crystal  space group  system  theory  density of states within about 0.2 eV of the Fermi energy [states/eV per atom]
simple cubic BaBiO3  -  2 GPa  WC  0.161
LaNiRhSn2  No. 129  -  LDA  0.558